Simulation summary

r2SCAN predicts that N on O's site next to N on O's site in monoclinic HfO2 (P21/c) (on the O site with 3 Hf neighbours at a mean 2.08 Å and the O site with 3 Hf neighbours at a mean 2.08 Å, net spin 1 μB at charge +3 and 2 μB at charge +2, in a metastable form at charge +3) (remark: it has rearranged away from the named sites; the spin is unsure; such values missed their lab check) has an emission FWHM at 0 K for electron capture in charge state +3 of 0.56 eV. RPBE-D3(0) on r2SCAN+rVV10 geometries gives a single C atom on free-standing graphene with a 5-7-7-5 (Stone-Wales) defect (remark: r2SCAN+rVV10 missed the one such barrier measured; bonds of the sheet break open; a trap on the path costs more to leave; only between two bound sites, not for getting free; leaving the opening costs more; changing places with one of the sheet's atoms may be far easier; partly strain, at r2SCAN+rVV10's lattice constant) a ΔE‡ for passage through the sheet (from the landing site) of 0.49 eV. DLPNO-CCSD(T)/CBS//B3LYP-D4 plus ωB97M-V/SMD solvation gives the aqueous cleavage of the Si-H bond of SiF3-H by F⁻ with NH4⁺ (associative mechanism, 3 additional explicit waters, preformed etchant complex at 1 mol/L) (remark: this method missed its lab check; the change with temperature is unreliable) a log₁₀(k_TST/s⁻¹) per bond (80 °C, [preassociated etchant] = 1 M) of 1.0. PBEsol on HSE06 geometries predicts that a complex of a zinc-for-aluminum substitution and a sulfur-for-nitrogen substitution in AlN (charge +1, spin 1/2, about Cs symmetry, nucleus: Al with 4 N at 1.87 to 1.91 Å, 1.91 Å from the atom with the most spin, mean of 2 alike) has a ²⁷Al quadrupolar coupling constant of 4.37 MHz and a Voronoi spin population of the atom of 0.000 electrons. rev-vdW-DF2 predicts that the band of the rock of CH3 bonded to N (mixed with the rock of CH3 bonded to C; the higher in wavenumber of 2 such; 3 modes per cell) at the reacting site before the step O-H* + O-Hf(NEtMe)3* → (O)2Hf(NEtMe)2* + HNEtMe (earlier: Hf(NEtMe)4 binds at O-H and loses NEtMe as HNEtMe) on amorphous SiO2 with a surface OH density of 4.1 nm⁻² (lateral cell size 1.5 nm²) (remark: such values missed their lab check in r2SCAN+rVV10; one small patch, and a learned potential made the glass) has an intensity-weighted average harmonic wavenumber of 1204 1/cm. PBEsol on HSE06 geometries gives a complex of an yttrium-for-germanium substitution and a phosphorus-for-germanium substitution in hexagonal GeO2 (charge state +1, total spin 1/2, approximate point group C1) (remark: a lower, rearranged state exists) a total germanium spin population of -0.01 electrons, a total oxygen spin population of 1.02 electrons, a total phosphorus spin population of 0.00 electrons and a total yttrium spin population of -0.01 electrons. r2SCAN with HSE06 band edges gives Sn on Zn's site in Zn4SeS3 (P-43m) (an ordered alloy, with the pure elements as reservoirs) (remark: not checked against measurements) a formation energy ΔEf with the Fermi level at the center of the bandgap of 2.42 eV and a q minimizing the formation energy E_f(q) at EF = Eg/2 above the VBM of 1 e. PBEsol ΔSCF on r2SCAN geometries predicts that N on O's site next to Zr on La's site in hexagonal La2O3 (P-3m1) (charge -2, on the O site with 6 La at 2.73 Å, atom: O with 3 La at 2.40 to 2.56 Å and 1 Zr at 2.41 Å, 2.4 Å from the defect) (remark: such values missed their lab check) has an oxygen 1s core-electron binding energy minus its value at the same site in the defect-free lattice of -0.44 eV and an O 1s binding energy minus its site-averaged value in the defect-free lattice of -0.32 eV. HSE06 + a hydrogenic model with r2SCAN's band mass gives Br on Se's site in rhombohedral Bi2Se3 (R-3m) (on the 6c site with 3 Bi neighbours at a mean 2.85 Å) (remark: spin-orbit coupling matters here, and is left out; this method missed its lab check) a trap level Et − Ev (+/0) of 0.84 eV and a trap depth Ec − Et (+/0) of 0.00 eV. ωB97X-D3(BJ) predicts that the product complex of the gas-phase protolysis Rh(C2H4)2(acac) + N2H4 → Rh(NH2NH)(C2H4)2 + Hacac (singlet; Hacac: acetylacetone (enol), acac: acetylacetonate) has a S − S(separated reactants) at 298 K and 1 bar of -152.1 J/(mol K), an O–H bond length (additional bond between the reactants) of 1.61 Å, an order of the additional oxygen-hydrogen bond between the two reacting species from Mayer analysis of 0.16 and a total Hirshfeld charge of the reactant 1 fragment of -0.11 e. DD-r2SCAN predicts that a nitrogen-for-oxygen substitution in ordered Hf0.5Zr0.5O2 (No. 7) (at an O site coordinated by 1 Hf and 2 Zr (mean distance 2.11 Å), magnetic moment 0 μB in charge state +3 and 1 μB in charge state +2, metastable configuration in charge state +2) (remark: it has rearranged away from the named sites) has a trap level Et − Ev (3+/2+) of 1.89 eV and a trap depth Ec − Et (3+/2+) of 4.44 eV. r2SCAN+rVV10 predicts that the reaction Al-O + CH3OH → Al-OCH3 + H-O of one molecule with one Al-O bond in non-crystalline LaAlO3 (one representative 1.75 Å bond forming angles of 85°, 121° and 126° at O, with 4 O ligands on the attacked Al and 2 Al and 2 La on the leaving O) (remark: not checked against measurements; a learned potential made the glass; other bonds change too; the search is unsure in glasses with a metal) has an initial-state energy (molecule next to the bond) referenced to the free gas and the bare glass of 2.31 eV. LAK + Landauer transport predicts that substitutional Ta on the Al sublattice at the (211) twin boundary of θ-CuAl2 (solute coverage 1.36 atoms/nm²) (remark: the same calculation in r2SCAN missed its lab check on pure metals' clean boundaries; may include another fault beside the boundary; may not be converged) has a solute contribution to the specific grain boundary resistance of 0.12 fΩ m², an area-specific resistance of 1.07 fΩ m², an average reflection probability R of 49.9 % and a Landauer conductance per unit cross-sectional area of 0.4673 ×10¹⁵ S/m². B3LYP-D4/C-PCM with no outer waters gives the aqueous [Ni(C5H7O2)2(H2O)2] complex (octahedral, triplet, ligand bound by 4 carbonyl O; ligand, in any protonation state: acetylacetonate) a shortest bond length from Ni to the ligand's carbonyl O of 2.018 Å, a longest bond length from Ni to the ligand's carbonyl O of 2.029 Å and a bond length R(Ni–OH₂) of 2.168 Å. optB88-vdW//rev-vdW-DF2 predicts that the reaction Ru(hfac)2(CO)2* → Ru(CF3C(O)CC(CF3)O)(hfac)(CO)2* + H* on Ru(0001) precovered with 3.8 CO per nm² (1.59 nm² cell, hfac: hexafluoroacetylacetonate) (remark: the same calculation in rev-vdW-DF2 missed its lab check on clean surfaces' barriers; the barrier may be too high, as the path starts above the reactants' lowest state) has an activation barrier relative to the adsorbed reactant of 1.12 eV and a ΔETS relative to the clean surface (gas-phase reference for both) of 0.29 eV. DD-PBE0 on HSE06 geometries predicts that a complex of an iron-for-gallium substitution and a calcium-for-gallium substitution in GaN (charge 0, spin 2, about Cs symmetry, nucleus: Ga with 4 N at 1.94 to 1.98 Å, 3.17 Å from the atom with the most spin) has an e²qQ/h for ⁶⁹Ga of 10.0 MHz and a Voronoi spin population of the atom of 0.011 electrons. r2SCAN gives Ho-substituted m-phase HfO2 (P21/c) with a Ho cation fraction of 6.25% and a compensating O-vacancy fraction of 1.56% (fully relaxed, single Hf30Ho2O63 SQS) (remark: not checked against measurements) an energy referenced to the polar Pca21 structure of -52.3 meV per formula unit. transition-state theory on PBEsol gives a single Mo adatom on the Cu(100) surface whose outermost layer is one-quarter Cr (remark: not checked against measurements; the search for paths was incomplete; a lower route may have been missed; a saddle lies slightly off the traced path; functionals disagree on its spin; the added element's arrangement is assumed; the prefactor is assumed, and may be tenfold off) an exchange rate per path with a surface atom at 25 °C of 110 s⁻¹, an exchange rate per path with a surface atom at 100 °C of 18000 s⁻¹, an exchange rate per path with a surface atom at 250 °C of 5.7e+06 s⁻¹ and an exchange rate per path with a surface atom at 400 °C of 1.4e+08 s⁻¹. harmonic transition-state theory on r2SCAN+rVV10//rev-vdW-DF2 gives the decomposition Si3H8* → SiH3SiH2* + SiH3* at 0.6 iPr-dad nm⁻² precoverage on Ni/Si-terminated NiSi(111) (1.54 nm² cell, iPr-dad: 1,4-diisopropyl-1,4-diazabutadiene) (remark: the same calculation in rev-vdW-DF2 missed its lab check on clean surfaces' barriers; a lower path, on which other bonds change too, may exist) a log10 of the reverse rate coefficient in s⁻¹ per surface site at 300 °C, for unit coverages of the reacting species of -5.5 and a log10(sr) at 300 °C, with sr the reactive sticking coefficient without blocking by the layer of -2.5. r2SCAN molecular dynamics predicts that the recoil ejection of Mo from the surface of clean Mo(110) + 10.7 H/nm² (single MD trajectory, 8.651 eV outward normal recoil of Mo (10 Mo-Mo, 3 Mo-H surface bonds, depth 1.06 Å below the top atom), cell area 0.84 nm², 0 K) has a change in potential energy ΔU at t = 13.95 fs of 1.12 eV, a change in potential energy ΔU at t = 27.15 fs of 2.43 eV, a change in potential energy ΔU at t = 42.55 fs of 3.60 eV, a change in potential energy ΔU at t = 57.95 fs of 4.66 eV, a change in potential energy ΔU at t = 77.75 fs of 5.79 eV and a change in potential energy ΔU at t = 104.15 fs of 6.86 eV. HISS gives a native boron interstitial in c-BN (total magnetic moment 0 μB for q = +1 and 1 μB for q = 0, metastable configuration at q = +1) (remark: the carrier changes its orbital on the way; one vibration describes it poorly; from an extrapolated curve; such barriers missed their lab check, and real ones can be far lower) a hole capture barrier Eb (classical, CCD, initial charge state q = 0) of 0.98 eV. HSE06 predicts that a gallium-for-phosphorus substitution in InP (charge +3, spin 1/2, about Cs symmetry, nucleus: Ga with 1 P at 2.67 Å and 3 In at 2.78 to 3.02 Å, part of the defect and with the most spin) (remark: this charge is never the stable one; the isotropic part lacks core polarization) has a ⁶⁹Ga principal hyperfine coupling constant (smallest in magnitude) of -107 MHz, a ⁶⁹Ga A-tensor eigenvalue of intermediate magnitude of -355 MHz and a gallium-69 hyperfine parameter along the principal axis of strongest coupling of -371 MHz. PBEsol ΔSCF on r2SCAN+rVV10 geometries gives a surface O atom (bonded to Zn, and to W of the adsorbate; 2.0 Å above the adsorbate-free surface's top heavy atom) beside the adsorbed product of the step WF5* → WF4* + F* (earlier: WF6 dissociates at its bond to F) on bare wurtzite ZnO(10-10) (coverage 0.75 per nm²) (remark: its lab check passed, but had no case like this; the product may have lower forms; less sure, as electrons probably drifted into a level that the hole pulls down) an O 1s core ionization energy (relative to the vacuum level of the surface with no adsorbate, calibrated using one experimental peak) of 536.83 eV and an O 1s relative binding energy (substrate line set to zero) of 1.21 eV. optB88-vdW//rev-vdW-DF2 predicts that the step Ir(acac)3* → Ir(CH3C(O)CC(CH3)O)(acac)2* + H* on the (111) face of iridium precovered by 23.0 B atoms per nm² (1.61 nm² cell, acac: acetylacetonate) (remark: the same calculation in rev-vdW-DF2 missed its lab check on clean surfaces' barriers; the layer has a lower arrangement that the search missed; the barrier may be too high, as the path starts above the reactants' lowest state; the search may have missed a lower arrangement of the layer) has an activation barrier relative to the adsorbed reactant of 1.62 eV, an Ea,app (from the gas-phase reactant) of -0.52 eV and a ΔETS relative to the clean surface (gas-phase reference for both) of 1.13 eV. PBE0-D3(BJ)//ωB97X-D3(BJ) predicts that the gas-phase dissociative ionization e⁻ + Fe(C2Me2)(CO)4 → Fe(C2Me2)(CO)3⁺ + CO + 2 e⁻ (C2Me2: 2-butyne) (remark: not checked against measurements; the double hybrid and the other functionals disagree; a ground state's spin is unsure) has a thermochemical threshold Eth(0 K) of 7.85 eV. r2SCAN predicts that N on C's site next to O on C's site in 4H-SiC (P63mc) (4H polytype, charge -1, on the C site with 4 Si at 1.89 Å and the C site with 4 Si at 1.88 to 1.90 Å, atom: O with 2 Si at 1.64 to 1.66 Å, part of the defect) has a ground-state q_Bader(O) of -1.67 e. r2SCAN molecular dynamics predicts that one impact of a neutral 50 eV Ar atom on clean W(110) (at normal incidence, aiming point 0.1 Å from the center of the largest gap between surface atoms, line of incidence 1.57 and 1.73 Å from two surface W atoms, substrate at 0 K, depths relative to the highest substrate atom, positive into the substrate) (remark: one trajectory, not a mean) has a depth of the incident particle at 28.1 fs of -0.10 Å, a depth of the incident particle at 34.8 fs of 0.53 Å, a depth of the incident particle at 39.3 fs of 0.83 Å, a depth of the incident particle at 61 fs of 0.06 Å, a depth of the incident particle at 93 fs of -1.62 Å and a depth of the incident particle at 112.5 fs of -2.77 Å. RPBE gives regular Si–O bond near the interface between amorphous SiO2 and amorphous Al2O3 on top of it (0.4 Å into the amorphous Al2O3 from interface 1, total charge 0, reaction: Si-O + H2 → Si-H + H-O) (remark: one path at one site in one model; not checked against measurements) an energy difference between final and initial states, E_f − Ei of 0.62 eV. HSE06 (partly with r2SCAN force constants) + T-matrix and Boltzmann transport predicts that an interstitial zinc atom in beta-Si3N4 (defect charge q = 0, n_def = 1 × 10^20 cm^-3, orientation-averaged) (remark: the same calculation in r2SCAN missed its lab check; this method makes the pure crystal's conductivity far too high; rough, as an atom is too loosely held to be harmonic) has a κL (300 K, massless defect, IFC perturbation only) of 124 W/mK. LAK on r2SCAN geometries gives a Zn atom (bonded to 4 O; to 5 O without the defect; 3.66 Å from the defect) at an O vacancy (charge 0; the missing O was bonded to 3 Ga; nearest metals Ga at 1.6 Å, Ga at 1.6 Å, Ga at 2.9 Å, Zn at 3.7 Å and Ga at 3.7 Å) in gallium zinc oxide (amorphous, 5 Ga per 1 Zn) (remark: such values missed their lab check; a learned potential made the glass; the sign means little, as η is near 1) a ⁶⁷Zn C_Q of -21.0 MHz. transition-state theory on rev-vdW-DF2//r2SCAN+rVV10 gives the etch step Cl2(g) → Cl (on 1 O) + Cl (on 1 W) (Cl2 breaking its Cl-Cl bond) on m-WO3(001), clean surface (lateral cell area of 1.08 nm²) (remark: not checked against measurements) a lg(r/s⁻¹) per free surface site at 25 °C, starting from the gas at a pressure of 1 Torr of -14.0, a lg(r/s⁻¹) per free surface site at 250 °C, starting from the gas at a pressure of 1 Torr of -7.3, a lg(r/s⁻¹) per free surface site at 600 °C, starting from the gas at a pressure of 1 Torr of -3.7, a log10 k_ads→TS (s⁻¹) at 25 °C, adsorbed state as reactant of -10.1, a log10 k_ads→TS (s⁻¹) at 250 °C, adsorbed state as reactant of -0.8 and a log10 k_ads→TS (s⁻¹) at 600 °C, adsorbed state as reactant of 4.1. HSE06 ΔSCF predicts that a Hf atom (bonded to 7 O at 1.99 to 2.61 Å and 1 F at 2.17 Å; bonded to the added F; 0.7 Å into the orthorhombic Hf0.5Zr0.5O2 from the interface) at an O vacancy with added F (charge +1; 0.7 Å into the orthorhombic Hf0.5Zr0.5O2 from the interface) in a stack of orthorhombic Hf0.5Zr0.5O2(100) film on an amorphous SiO2 substrate (remark: atoms' shifts narrowly missed their lab check; one small model of the interface; the alloy is an ordered stand-in; the frozen core made Hf's shifts 21% too large in test molecules) has a Hf 4f core-level binding energy shift, referenced to the mean line inside orthorhombic Hf0.5Zr0.5O2 without the defect of 1.05 eV.